Computed values

Within r²SCAN, Sc₃Fe₇B₂ (R-3m) is found to have a lowest antisite pair formation energy of 2.25 eV.